formula	space group	case	theory	remark	energy of substitution [eV]
indium gallium selenide In2GaSe3	C2/m	point defect Cd_In (next to 1 In and 3 Se), 1 in every 12 substituted	PBEsol+D3(BJ)	doubtful: it includes the strain energy of another functional's geometry	1.01
LaYAl2 intermetallic	Fm-3m	point defect Pb_Al, 1 in every 16 substituted	BEEF-vdW	doubtful	0.13
Sr3Mg2 intermetallic	P4/mbm	point defect Zr_Sr (4-fold site), 1 in every 18 substituted	r2SCAN+SOC	doubtful: it includes the strain energy of another functional's geometry	2.17
Ga3Al5As6Sb2	Cm	point defect Si_Sb (next to 3 Al and 1 Ga), 1 in every 6 substituted	GAM	doubtful: it includes the strain energy of another functional's geometry	0.57
Pt2PdAl intermetallic	P4/mbm	point defect Ir_Pt, 1 in every 16 substituted	DFT-r2SCAN	doubtful: it includes the strain energy of another functional's geometry	0.54
gold antimonide AuSb	Pnma	point defect In_Sb, 1 in every 16 substituted	DFT-HSE06	doubtful: it includes the strain energy of another functional's geometry	-0.45
In3GaSb4	C2	Te substituting for Sb (site 1 of 2), 1 in 12	mBEEF	doubtful: it includes the strain energy of another functional's geometry	-0.22
YCu4Ga	Cmmm	In substituting for Ga, 1 in 6	BLYP	doubtful: it includes the strain energy of another functional's geometry	0.67
Ru6NiAl7 intermetallic	R-3	point defect Ge_Al (next to 1 Ni and 7 Ru), 1 in every 14 substituted	SOGGA	doubtful: it includes the strain energy of another functional's geometry	0.13
potassium sodium gold antimonide K3NaAu2Sb2	Pm	point defect Pb_Au, 1 in every 8 substituted	DFT-HSE06	doubtful	1.45
Hf4Zr2CN5	C2/m	point defect P_N (site 2 of 3), 1 in every 15 substituted	MACE-MPA-0 (machine-learned potential)	-	2.58
tantalum niobium tungsten carbide TaNbW2C3	R3m	point defect N_C (site 3 of 3), 1 in every 12 substituted	SOGGA	doubtful: it includes the strain energy of another functional's geometry	-0.89